strontium beryllium phosphide Sr2BeP2 (Cmc21), (1 0 0) surface, 3.9 Å thick film by r2SCAN => E_surf 0.65 J/m^2